[r²SCAN+rVV10] tetragonal Sr₂Au₂Bi in P4/mbm, #127: computed bandgap energy = 0.00 eV
[HSE06] monoclinic V₉O₂₂ in P2₁, #4: computed bandgap energy = 1.95 eV
[HSE06] orthorhombic CsPaOsO₆ in Imma, #74: computed bandgap energy = 0.82 eV
[HSE06] tetragonal Cs₄TeO₅ in I4, #79: computed bandgap energy = 3.48 eV
[HSE06] triclinic C₂₂H₈F₈ in P1̄, #2: computed bandgap energy = 3.43 eV
[r²SCAN+rVV10] rhombohedral NaLiPb₂Br₆ in R3, #146: computed bandgap energy = 3.63 eV
[HSE06] monoclinic C₂H₅ClN₄ in P2₁/c, #14: computed bandgap energy = 5.57 eV
[HSE06] monoclinic C₈H₅NO₃ in P2₁/c, #14: computed bandgap energy = 2.80 eV
[HSE06] trigonal TlYVCl₆ in P3̄1c, #163: computed bandgap energy = 4.01 eV
[HSE06] monoclinic Rb₃AcPu₂Te₆ in C2/m, #12: computed bandgap energy = 1.76 eV
[HSE06] trigonal KTlIrF₆ in P3̄1c, #163: computed bandgap energy = 2.06 eV
[r²SCAN+rVV10] triclinic C₇H₁₀FN₃O₃S in P1̄, #2: computed bandgap energy = 4.04 eV
[HSE06] monoclinic K₃Pm₂TmSe₆ in C2/m, #12 (remark: 4f levels left out): computed bandgap energy = 2.67 eV
[HSE06] monoclinic Tl₂CdNpCl₈ in P2/m, #10: computed bandgap energy = 2.70 eV
[r2SCAN] tetragonal Nb₈Co in I4/mmm, #139: computed bandgap energy = 0.00 eV
[HSE06] trigonal LaYNi₂P₂ in P3̄m1, #164: computed bandgap energy = 0.00 eV